| crystal | case | method | remark | q_Ge (IAO, ground state) [e] |
|---|---|---|---|---|
| fully strained Si0.5Ge0.5 on Si(001) | Ge atom (bonded to 2 Si at 2.40 to 2.65 Å and 2 Ge at 2.45 to 2.51 Å; 2.1 Å from the defect's centre; 4.6 Å into the Si0.5Ge0.5 from the interface) at a Ge vacancy (charge -2; 3.5 Å into the Si0.5Ge0.5 from the interface) in a stack | HSE06 | one small model of the interface | -0.13 |